DFT results

Crystal; System; Functional; Remark; Result
clean (100) facet of Cu; "reaction [C6H6N]* + Hf(NMe2)4 → NMe2* + [C6H6N]Hf(NMe2)3 (Hf(NMe2)4 = tetrakis(dimethylamido)hafnium) at a full inhibitor layer of aniline (bound by aniline → C6H6N* + ½ H2; 3.9 per nm²), 1.01 nm² surface unit cell, gas-phase pressure of 10 Pa"; transition-state theory on rev-vdW-DF2//r2SCAN+rVV10; "not checked against measurements; a surface atom is drawn up, over an unknown barrier; an inhibitor lifts off the surface, over an unknown barrier; an unconfirmed saddle; with estimated vibrations"; log10 of the rate constant from the adsorbed state in s⁻¹ at 250 °C -9.2
aminated m-HfO₂(001) with 3.8 bridging NH₂/nm² and 3.8 bridging OH/nm²; reaction N-H* + Ru(EtCp)2 → N-Ru(EtCp)* + EtCpH (Ru(EtCp)2 = bis(ethylcyclopentadienyl)ruthenium), 1.06 nm² surface unit cell, gas-phase pressure of 10 Pa; transition-state theory on ωB97M-V//r2SCAN+rVV10; "r2SCAN+rVV10 missed its lab check on sticking probabilities; crowded by its periodic images; the slab has a lower form; with estimated vibrations"; log10 of the rate constant from the adsorbed state in s⁻¹ at 250 °C -12.8
bare TiN(100); reaction SiMe2(nOct)(NMe2) → SiMe2(nOct)* + NMe2* (SiMe2(nOct)(NMe2) = (dimethylamino)dimethyl(octyl)silane), 1.78 nm² cell, gas at 10 Pa; transition-state theory on rev-vdW-DF2//r2SCAN+rVV10; "this method missed its lab check on sticking probabilities; crowded by its periodic images; with estimated vibrations"; log10 of the rate constant from the adsorbed state in s⁻¹ at 250 °C -1.3
a-SiO₂ with a surface OH coverage of 4.1 per nm²; "reaction O-H* + MoO2Cl2 → O-MoO2Cl* + HCl at a full inhibitor layer of octylphosphonic acid (bound by OctPO3H2 + OH* → PC8H18O3* + H2O; 4.1 per nm²), less one molecule per cell,, 1.45 nm² surface unit cell, gas-phase pressure of 10 Pa"; transition-state theory on rev-vdW-DF2//r2SCAN+rVV10; "not checked against measurements; from a constrained structure, not a true saddle; one patch of a glass that a learned potential made; the reference layer relaxed to a lower form; the slab has a lower form; the top may be a constrained point on the way into the layer; with estimated vibrations"; "log10 of the rate constant from the adsorbed state in s⁻¹ at 400 °C 10.1; log10(k_rev/s⁻¹) at 400 °C 11.6; base-10 logarithm of the reactive sticking coefficient, 400 °C -5.0"
clean (110) facet of W; "reaction Ta(NMe2)5 → Ta(NMe2)4* + NMe2* (Ta(NMe2)5 = pentakis(dimethylamido)tantalum) at a full inhibitor layer of aniline (bound by aniline → C6H6N* + ½ H2; 2.7 per nm²), less one molecule per cell,, 1.48 nm² surface unit cell, gas-phase pressure of 10 Pa"; transition-state theory on optB88-vdW//r2SCAN+rVV10; "not checked against measurements; with estimated vibrations"; log10 of the rate constant from the adsorbed state in s⁻¹ at 250 °C -8.2
Mo(110), with half a layer of O in threefold hollows (2×1); "reaction [C6H5N]H* + Ru(EtCp)2 → [C6H5N]Ru(EtCp)* + EtCpH (Ru(EtCp)2 = bis(ethylcyclopentadienyl)ruthenium) at a full inhibitor layer of aniline (bound by aniline → C6H6N* + ½ H2; 3.9 per nm²), 1.82 nm² cell, gas at 10 Pa"; transition-state theory on optB88-vdW//r2SCAN+rVV10; "not checked against measurements; from a constrained structure, not a true saddle; with estimated vibrations"; log10 of the rate constant from the adsorbed state in s⁻¹ at 250 °C -41.3
bare Ru(0001); "reaction Ru(tmm)(CO)3 → Ru(tmm)(CO)2* + CO* (Ru(tmm)(CO)3 = tricarbonyl(trimethylenemethane)ruthenium) at a full inhibitor layer of butanoic acid (bound by nPrCOOH → C4H7O2* + ½ H2; 6.3 per nm²), 1.57 nm² cell, gas at 10 Pa"; transition-state theory on optB88-vdW//r2SCAN+rVV10; "not checked against measurements; a surface atom is drawn up, over an unknown barrier; from a constrained structure, not a true saddle; the inhibitors move aside, over an unknown barrier; the top may be a constrained point on the way into the layer; with estimated vibrations"; log10 of the rate constant from the adsorbed state in s⁻¹ at 250 °C -51.2
a-Al₂O₃ with a surface OH coverage of 7.2 per nm²; "reaction O-[C3H9Si]* + InCp → O-In* + [C3H9Si]C5H5 (InCp = (cyclopentadienyl)indium) at a full inhibitor layer of (dimethylamino)trimethylsilane (bound by SiMe3(NMe2) + H* → SiC3H9* + C2H7N; 2.7 per nm²), 1.11 nm² surface unit cell, gas-phase pressure of 10 Pa"; transition-state theory on optB88-vdW//r2SCAN+rVV10; "not checked against measurements; an unconfirmed saddle; one patch of a glass that a learned potential made; the slab has a lower form; with estimated vibrations"; log10 of the rate constant from the adsorbed state in s⁻¹ at 250 °C -10.4